polar orthorhombic (Pca21) Hf0.5Zr0.5O2 with Ta on 3.12% of the cation sites and N on 1.56% of the anion sites (stress-free, one quasi-random Zr16Hf15TaO63N cell, lowest unconstrained path found for polarization reversal in 32 formula units) was studied in r²SCAN (remark: not checked against measurements), where its energy barrier for polarization reversal equals 60.4 meV per formula unit.